DFT results

[HSE06 ΔSCF on r2SCAN geometries] melt-quenched amorphous InGaZnO₄ (quench rate 270 K/ps), Zn atom (neighbours O at 1.93, 1.95, 2.11 and 2.16 Å; nearest metal Ga at 2.98 Å; 3.5 Å from the defect) at an O vacancy (charge +2; the missing O was bonded to 1 In and 2 Ga; nearest metals Ga at 2.0 Å, In at 2.1 Å, In at 2.8 Å, Ga at 3.0 Å and Ga at 3.1 Å) (remark: not checked against measurements; a learned potential made the glass; without the cell's charged background, about 0.2 eV higher per unit of positive charge): Zn 2p core-level shift (CLS) from the mean Zn binding energy in the pristine film = 1.01 eV
[HSE06 ΔSCF on r2SCAN geometries] amorphous oxide of Ga and Zn in the atomic ratio 5:1, Zn atom (neighbours O at 1.95, 2.13, 2.26, 2.28, 2.32 and 2.39 Å; nearest metal Ga at 3.11 Å), defect-free, quenched sample 5 (remark: not checked against measurements; a learned potential made the glass): Zn 2p core-level shift (CLS) from the mean Zn binding energy in the pristine film = 0.10 eV
[HSE06 ΔSCF on r2SCAN geometries] amorphous multicomponent oxide with In, Ga and Zn cations in a mole ratio of 4:1:1, Zn atom (neighbours O at 1.89, 1.99 and 2.05 Å; H at 1.64 Å; nearest metal In at 3.00 Å; 1.64 Å from the defect) at an O vacancy holding two H (charge 0; as two H on metals; the missing O was bonded to 3 In and 1 Zn; nearest metals In at 2.2 Å, Zn at 2.2 Å, In at 2.3 Å, In at 2.5 Å and Ga at 3.2 Å) (remark: not checked against measurements; a learned potential made the glass): Zn 2p core-level shift (CLS) from the mean Zn binding energy in the pristine film = -0.37 eV
[HSE06 ΔSCF on r2SCAN geometries] amorphous multicomponent oxide with In, Ga and Zn cations in a mole ratio of 2:1:1, Zn atom (neighbours O at 1.89, 1.91 and 2.06 Å; H at 1.66 Å; nearest metal In at 2.88 Å; 1.66 Å from the defect) at an O vacancy with one H 3.4 Å away (charge -1; as H on metal; the missing O was bonded to 3 In and 1 Zn; the metals nearest to the vacant site are Ga at 1.6 Å, In at 1.7 Å, In at 2.4 Å, Zn at 3.0 Å and In at 3.6 Å) (remark: not checked against measurements; a learned potential made the glass; metals trap two of the electrons, and in HSE06 such forms are almost never as stable as charge +1; without the cell's charged background, about 0.2 eV higher per unit of positive charge): Zn 2p core-level shift (CLS) from the mean Zn binding energy in the pristine film = 0.10 eV
[HSE06 ΔSCF on r2SCAN geometries] amorphous multicomponent oxide with In, Ga and Zn cations in a mole ratio of 1:4:1, Zn atom (neighbours O at 1.93, 1.99, 2.14 and 2.32 Å; H at 1.65 Å; nearest metal Zn at 2.65 Å; 1.65 Å from the defect) at interstitial H (charge -1; as H on metal; nearest metals Zn at 1.7 Å, Zn at 1.7 Å, Ga at 2.6 Å, Ga at 3.1 Å and In at 3.3 Å) (remark: not checked against measurements; a learned potential made the glass; usually not the lowest form at this charge; without the cell's charged background, about 0.2 eV higher per unit of positive charge): Zn 2p core-level shift (CLS) from the mean Zn binding energy in the pristine film = -0.08 eV
[r2SCAN ΔSCF] amorphous multicomponent oxide with In, Ga and Zn cations in a mole ratio of 1:3:6, Zn atom (with a share of the trapped electrons; neighbours O at 1.90, 2.05 and 2.19 Å; nearest metal Zn at 2.41 Å; 4.21 Å from the defect) at interstitial H (charge -1; as a hydroxyl; nearest metals Zn at 2.6 Å, Zn at 2.6 Å, Zn at 2.6 Å, Ga at 2.6 Å and Zn at 2.8 Å) (remark: not checked against measurements; a learned potential made the glass; it may ionize in a larger cell; metals trap two of the electrons, and in HSE06 such forms are almost never as stable as charge +1; includes a lasting rearrangement of the glass; without the cell's charged background, about 0.2 eV higher per unit of positive charge): Zn 2p core-level shift (CLS) from the mean Zn binding energy in the pristine film = -0.29 eV
[r2SCAN ΔSCF] amorphous multicomponent oxide with In, Ga and Zn cations in a mole ratio of 5:1:6, Zn atom (neighbours O at 1.94, 2.00 and 2.01 Å; H at 1.73 Å; nearest metal Zn at 2.99 Å; 1.73 Å from the defect) at an O vacancy holding two H (charge 0; as two H on metals; the missing O was bonded to 4 Zn; nearest metals Zn at 1.9 Å, Zn at 1.9 Å, Zn at 1.9 Å, Zn at 2.2 Å and Ga at 3.5 Å) (remark: not checked against measurements; a learned potential made the glass): Zn 2p core-level shift (CLS) from the mean Zn binding energy in the pristine film = 0.25 eV
[HSE06 ΔSCF on r2SCAN geometries] amorphous oxide of Ga and Zn in the atomic ratio 1:2, Zn atom (with a share of the trapped electrons; neighbours O at 2.02, 2.03 and 2.16 Å; nearest metal Zn at 2.34 Å; 2.7 Å from the defect) at interstitial H (charge -1; as a hydroxyl; nearest metals Zn at 2.4 Å, Zn at 2.4 Å, Zn at 2.4 Å, Zn at 2.7 Å and Ga at 2.9 Å) (remark: not checked against measurements; a learned potential made the glass; it may ionize in a larger cell; metals trap two of the electrons, and in HSE06 such forms are almost never as stable as charge +1; includes a lasting rearrangement of the glass; without the cell's charged background, about 0.2 eV higher per unit of positive charge): Zn 2p core-level shift (CLS) from the mean Zn binding energy in the pristine film = -0.46 eV
[r2SCAN ΔSCF] amorphous oxide of In and Zn in the atomic ratio 1:5, Zn atom (neighbours O at 1.95, 1.97 and 1.98 Å; H at 1.66 Å; nearest metal Zn at 2.92 Å; 1.66 Å from the defect) at an O vacancy with one H 2.6 Å away (charge +1; as H on metal; the missing O was bonded to 1 In and 3 Zn; the metals nearest to the vacant site are Zn at 2.4 Å, Zn at 2.6 Å, Zn at 2.7 Å, In at 2.9 Å and Zn at 3.1 Å) (remark: not checked against measurements; a learned potential made the glass; includes a lasting rearrangement of the glass; without the cell's charged background, about 0.2 eV higher per unit of positive charge): Zn 2p core-level shift (CLS) from the mean Zn binding energy in the pristine film = 0.47 eV
[r2SCAN ΔSCF on HSE06 geometries] a-HfO₂ on a-In₃GaZn₂O₈, Zn atom (bonded to 3 O at 1.89 to 2.01 Å and 1 N at 1.96 Å; bonded to the added N; 1.4 Å into the amorphous In3GaZn2O8 from the interface) at an O vacancy with added NH (charge 0; 0.1 Å into the amorphous In3GaZn2O8 from the interface) in a stack (remark: atoms' shifts narrowly missed their lab check; one small model of the interface; a lower structure may be missing): Zn 2p binding energy shift relative to the average inside the defect-free amorphous In₃GaZn₂O₈ = -0.43 eV
[PBEsol ΔSCF on HSE06 geometries] amorphous Al2O3 on amorphous InGaZn4O7, Zn atom (bonded to 4 O at 1.88 to 2.13 Å; 3.4 Å from the defect's centre; 4.0 Å into the amorphous InGaZn4O7 from the interface) at N on O's site with added H (charge +5; spin moment 1 μB; 6.7 Å into the amorphous InGaZn4O7 from the interface) in a stack (remark: atoms' shifts narrowly missed their lab check; one small model of the interface; the mean of any spin-split line; includes a wider rearrangement of the stack; an unsure alignment; atoms move off their sites): EB(Zn 2p, with defect) − EB(Zn 2p, same atom without defect) = 1.35 eV